an O vacancy in amorphous InGaZnO4 (cooled at 270 K/ps) | r2SCAN (remark: a learned potential made the glass; not checked against measurements) | σ of the lowest one-hop vacancy barrier over sites, charge +2: 0.30 eV